First-principles data

Formula & Space group & Functional & Remark & Energy of mixing from Cu2VS4 and Cu2VTe4 in the P-42m structure [meV/atom] \\
\hline
Cu$_2$VTe$_2$S$_2$ & Cmm2 & optB88-vdW & doubtful: it includes the strain energy of another functional's geometry & -25.21 \\